Calculated properties

PET-OMat-S (machine-learned potential) gives Ge6SSe4Te (P3m1) a bulk modulus K of 34 GPa.